DFT results

[r2SCAN on PBEsol geometries] wolfram (Im-3m, No. 229), niobium replacing tungsten at the pure edge (1/2)⟨111⟩ dislocation, Burgers vector 1/2⟨111⟩, line along ⟨112⟩, glide plane (110), one defect per 7.7 Å of line (remark: this method missed its lab check): Eb to the dislocation, positive if attractive = 0.55 eV
[r²SCAN] Si (Fd-3m), interstitial W at the 90° Shockley partial, Burgers vector 1/6⟨112⟩, line along ⟨110⟩, glide plane (111), core structure: glide set, with the double-period reconstruction, one defect per 15.4 Å of line (remark: this method missed its lab check): dislocation binding energy for a Fermi level 0.07 eV above the valence band maximum, positive if attractive = 0.47 eV, dislocation binding energy for a Fermi level 0.59 eV above the valence band maximum, positive if attractive = 0.48 eV
[r²SCAN] germanium (Fd-3m, No. 227), Ge-site Hf impurity at the 30-degree Shockley partial dislocation, Burgers vector 1/6⟨112⟩, line along ⟨110⟩, glide plane (111), core structure: glide set, with its core atoms paired along the line, one defect per 16.1 Å of line (remark: this method missed its lab check in Si): dislocation binding energy for a Fermi level 0.09 eV above the valence band maximum, positive if attractive = 1.05 eV, dislocation binding energy for a Fermi level 0.23 eV above the valence band maximum, positive if attractive = 1.05 eV
[HSE06 on r2SCAN geometries] aluminium nitride (P63mc, No. 186), substitutional In on the Al site at a pure-edge threading dislocation (b = a), Burgers vector 1/3⟨11-20⟩, line along [0001], glide plane (1-100), core structure: 4 ring, one defect per 10.0 Å of line (remark: the same calculation in r2SCAN missed its lab check in Si; the clean core has a lower form, which was corrected for): binding energy to the dislocation in charge state 0 (positive = attractive) = 1.80 eV
[r²SCAN] carborundum (F-43m, No. 216), substitutional N on the C site at the C core of a Lomer dislocation, Burgers vector 1/2⟨110⟩, line along ⟨110⟩, glide plane (001), core structure: 5/7 ring, one defect per 12.3 Å of line (remark: this method missed its lab check in Si; the crystal between the cell's cores is strongly sheared): dislocation binding energy for a Fermi level 0.34 eV above the valence band maximum, positive if attractive = 0.95 eV, dislocation binding energy for a Fermi level 1.66 eV above the valence band maximum, positive if attractive = 0.95 eV
[RPBE on PBEsol geometries] elemental tantalum (Im-3m, No. 229), Bi solute substituting for Ta at the screw dislocation with Burgers vector 1/2⟨111⟩, Burgers vector 1/2⟨111⟩, line along ⟨111⟩, one defect per 8.5 Å of line (remark: the same calculation in r2SCAN missed its lab check): Eb to the dislocation, positive if attractive = 0.12 eV
[GGA-PBEsol] molybdenum (Im-3m, No. 229), substitutional Rh (Mo site) at the mixed-character 1/2⟨111⟩ dislocation with 71° between line and Burgers vector, Burgers vector 1/2⟨111⟩, line along ⟨111⟩, glide plane (110), one defect per 8.1 Å of line (remark: the same calculation in r2SCAN missed its lab check in other metals): Eb to the dislocation, positive if attractive = 0.92 eV
[dielectric-dependent r2SCAN hybrid on r2SCAN geometries] gallium monoarsenide (F-43m, No. 216), Ga-site C at the 90° As-core Shockley partial, Burgers vector 1/6⟨112⟩, line along ⟨110⟩, glide plane (111), core structure: glide set, with the double-period reconstruction, one defect per 16.0 Å of line (remark: the same calculation in r2SCAN missed its lab check in Si; the core shifts or is rebuilt, so it depends on the defects' spacing; includes the potential of a charged line, which depends on the cell): Eb to the dislocation (Eb > 0 attractive), EF at midgap, q_core = -1, q_bulk = +1 = 0.85 eV